## V$_{2}$Se (P4/nmm), free-standing 2D crystal, 3 layers
r2SCAN+D3(BJ) results
density of states within about 0.2 eV of the Fermi energy: 0.753 states/eV per atom

## Ti$_{2}$Si(10$\bar{1}$0) surface (P$\bar{6}$2m), 11.8 Å film
DFT-LDA results
density of states within about 0.2 eV of the Fermi energy: 0.980 states/eV per atom

## manganese tetraboride(010) surface (Pnnm), 13.3 Å film
HSE06 hybrid DFT results
density of states within about 0.2 eV of the Fermi energy: 0.078 states/eV per atom
degree of spin polarisation around E$_{F}$: 1.37 %
largest atomic spin magnetic moment: 2.170 Bohr magnetons

## YZn2Ge2 (Cmcm), (001) surface, 6.0 Å film
HISS results
density of states within about 0.2 eV of the Fermi energy: 0.428 states/eV per atom

## Ti$_{2}$NbSn(110) surface (Ama2), 6.4 Å film
r2SCAN meta-GGA results
density of states within about 0.2 eV of the Fermi energy: 1.109 states/eV per atom

## In$_{6}$Ga$_{2}$Bi(010) surface (C2/m), 9.4 Å film
DFT-LDA results
remark: doubtful
density of states within about 0.2 eV of the Fermi energy: 0.460 states/eV per atom

## YCuAs2 (I4/mmm), (100) surface, 7.7 Å film
r2SCAN meta-GGA results
density of states within about 0.2 eV of the Fermi energy: 0.340 states/eV per atom

## BaPdCuSi (R3m)
r2SCAN meta-GGA results
density of states within about 0.2 eV of the Fermi energy: 0.397 states/eV per atom
Fermi-surface average of v$_{F}$: 6.455 10⁵ m/s

## Sr$_{3}$Au$_{2}$Sn(101) surface (P4/mmm), 14.4 Å film
r2SCAN meta-GGA results
remark: doubtful
density of states within about 0.2 eV of the Fermi energy: 0.586 states/eV per atom

## MnSnSe$_{4}$ (C2/m), free-standing 2D crystal, 2 layers
optB86b-vdW results
density of states within about 0.2 eV of the Fermi energy: 0.322 states/eV per atom
degree of spin polarisation around E$_{F}$: 11.15 %
largest atomic spin magnetic moment: 2.996 Bohr magnetons

## FePdNi4 (C2/m), (100) surface, 15.1 Å film
HSE06 hybrid DFT results
density of states within about 0.2 eV of the Fermi energy: 0.278 states/eV per atom
degree of spin polarisation around E$_{F}$: -32.65 %
largest atomic spin magnetic moment: 3.473 Bohr magnetons

## BaPd$_{2}$Sb$_{2}$, (100) slab, about 7 Å thick, with Cu for the outermost Pd
DFT (PBEsol) results
remark: doubtful
density of states within about 0.2 eV of the Fermi energy: 0.499 states/eV per atom

## WTi3Mo2C6 (C2/m), (110) surface, 8.6 Å film
vdW-DF2 results
density of states within about 0.2 eV of the Fermi energy: 0.449 states/eV per atom

## TaW(110) surface (Fd$\bar{3}$m), 9.1 Å film
v2-sregTM results
density of states within about 0.2 eV of the Fermi energy: 0.844 states/eV per atom

## Ti$_{4}$TaRu$_{5}$(101) surface (P4/mmm), 12.0 Å film
GAM results
remark: doubtful
density of states within about 0.2 eV of the Fermi energy: 0.634 states/eV per atom

## Sc2Se (P63/mmc), (10-10) surface, 9.2 Å film
r2SCAN meta-GGA results
density of states within about 0.2 eV of the Fermi energy: 0.858 states/eV per atom

## TiTaW$_{2}$(110) surface (F$\bar{4}$3m), 11.2 Å film
r2SCAN meta-GGA results
density of states within about 0.2 eV of the Fermi energy: 1.121 states/eV per atom

## Co3Pt4Ni (I4/mmm), (100) surface, 5.7 Å film
HSE06 hybrid DFT results
density of states within about 0.2 eV of the Fermi energy: 0.319 states/eV per atom
degree of spin polarisation around E$_{F}$: -21.64 %
largest atomic spin magnetic moment: 2.588 Bohr magnetons

## FePt$_{4}$Pd$_{4}$(100) surface (I4/mmm), 8.2 Å film
MS1 results
density of states within about 0.2 eV of the Fermi energy: 1.187 states/eV per atom
degree of spin polarisation around E$_{F}$: -9.84 %
largest atomic spin magnetic moment: 3.500 Bohr magnetons

## Ti$_{5}$Ru$_{3}$(110) surface (P4/mmm), 6.5 Å film
HISS results
density of states within about 0.2 eV of the Fermi energy: 0.496 states/eV per atom

## RuPt (R$\bar{3}$m)
OFR2 results
density of states within about 0.2 eV of the Fermi energy: 1.411 states/eV per atom
Fermi-surface average of v$_{F}$: 4.302 10⁵ m/s

## LaRhGe(110) surface (I4$_{1}$md), 12.2 Å film
HSE06 hybrid DFT results
density of states within about 0.2 eV of the Fermi energy: 0.513 states/eV per atom

## Y$_{2}$Ni$_{2}$Ga(100) surface (Immm), 6.2 Å film
r2SCAN meta-GGA results
density of states within about 0.2 eV of the Fermi energy: 0.786 states/eV per atom

## AgAl (P4/nmm)
DFT (PBEsol) results
density of states within about 0.2 eV of the Fermi energy: 0.349 states/eV per atom

## Ti$_{2}$NbZn$_{3}$ (P4/mmm)
HSE06 hybrid DFT results
density of states within about 0.2 eV of the Fermi energy: 0.633 states/eV per atom

## Ir5Rh (Amm2), (110) surface, 6.9 Å film
GAM results
density of states within about 0.2 eV of the Fermi energy: 1.386 states/eV per atom

## WTiSiGe3 (C2), (100) surface, 8.4 Å film
r2SCAN meta-GGA results
density of states within about 0.2 eV of the Fermi energy: 0.445 states/eV per atom

## CuSn4 (P4/nbm), (101) surface, 6.4 Å film
HSE06 hybrid DFT results
density of states within about 0.2 eV of the Fermi energy: 0.383 states/eV per atom

## Ca$_{2}$MgNi$_{2}$(100) surface (Immm), 8.3 Å film
WC results
density of states within about 0.2 eV of the Fermi energy: 0.587 states/eV per atom

## Mg$_{3}$RhPt$_{2}$In$_{3}$(10$\bar{1}$0) surface (P$\bar{6}$2m), 13.3 Å film
HSE06 hybrid DFT results
density of states within about 0.2 eV of the Fermi energy: 0.385 states/eV per atom

## La$_{2}$NiS(001) surface (Cmcm), 6.2 Å film
r2SCAN meta-GGA results
remark: doubtful
density of states within about 0.2 eV of the Fermi energy: 0.527 states/eV per atom

## Co5NiAl6 (P2/m), (100) surface, 12.0 Å film
r2SCAN meta-GGA results
density of states within about 0.2 eV of the Fermi energy: 0.473 states/eV per atom